DFT results

Calculations on Bi1 Sb3 Sn2 Te8 (space group Cm, #8) (biaxial ε_∥ = -1.5%, (100) plane) with rev-vdW-DF2 yield an E_strained − E_unstrained of 3.108 meV atom⁻¹ and an average in-plane normal stress (+ tensile, − compressive) of -1.014 GPa.
With PET-OMAD-S+D3(BJ) (machine-learned potential), we obtain for ordered Hf₀.₅Zr₀.₅O₂ (space group Pmmn, #59) (biaxial ε_∥ = +1%, (001) plane) an E_strained − E_unstrained of 3.775 meV atom⁻¹ and an average in-plane normal stress (+ tensile, − compressive) of 5.527 GPa.